First-principles data

When Sr2Cu2CoO2S2 in I4/mmm is calculated with r2SCAN, the bulk modulus is 90 GPa. When Li4Co5Ge3O16 in #3 is calculated with r2SCAN+U, the volume is 9 Å³ per atom. When Cs3Li2SiSe2 in P-42m is calculated with DD-RSH-CAM, the theoretical band gap by DD-RSH-CAM is 2.72 eV. When Mg5Rh2Pd (0 0 1) in #71 is calculated with RPBE, the adsorption energy of O by RPBE is -0.61 eV. We ran r2SCAN on ScZr2N2 in #166 and found that its volume is 14 Å³ per atom. We ran r2SCAN on SrIn2O4 in #227 and found that its shear modulus is 31 GPa and its Young's modulus is 86 GPa. When RbCuSe in Pnma is calculated with r2SCAN+rVV10, the theoretical least direct gap is 0.53 eV. We ran r2SCAN on Y2Zr4C3N3 in P3m1 and found that its formation energy is -1.4 eV per atom. When NaY15In15AsO48 in #1 is calculated with HSE06, the theoretical band gap is 4.1 eV. When V10S21 in P-1 is calculated with r2SCAN+rVV10, the shear modulus is 29 GPa and the Young's modulus is 71 GPa. We ran r2SCAN+rVV10 on Be2GeSiAs4 in #9 and found that its magnetic moment is 0.0 μB per atom. When Y18Al13Zr18N27 in #164 (without spin polarization) is calculated with r2SCAN, the volume is 15 Å³ per atom. When YScGa4 in Imm2 is calculated with r2SCAN, the formation energy is -0.7 eV per atom. We ran HSE06 on KCuSe in #194 and found that its theoretical band gap is 1.4 eV. When VCr4Ga2Ge2C3 in #160 is calculated with LDA, the volume is 11 Å³ per atom. When MgCdZnAs2 in #137 is calculated with r2SCAN, the density is 5.05 g/cm³, the energy above competing phases is 25 meV/atom and the cohesive energy is 2.38 eV/atom. We ran r2SCAN on Nd3Ge2Si4N11 in #100 and found that its formation energy is -1.2 eV per atom. When NaMn3Ir2As in #129 is calculated with r2SCAN, the bulk modulus is 84 GPa. When the (111) surface of Si (Fd-3m) is measured, the surface energy is 1.23 J/m² ((111) face, near liquid nitrogen temperature). We ran r2SCAN on Si (1 1 1) and found that its surface energy is 1.8 J/m². When In3GaSeS5 in P3m1 is calculated with r2SCAN, the density is 4.59 g/cm³, the energy above competing phases is 41 meV/atom and the cohesive energy is 3.46 eV/atom. When NdTaO4 (0 0 1) in #14 is calculated with r2SCAN, the surface energy is 1.1 J/m². When ordered Hg0.25Zn0.75S in #186 is calculated with HSE06, the theoretical least direct gap is 2.45 eV. When BiCu2SbS4 in #14 is calculated with r2SCAN+rVV10, the magnetic moment is 0.0 μB per atom. We ran r2SCAN+rVV10 on Al3AsP2 (1 0 0) in #36 and found that its surface energy is 1.0 J/m².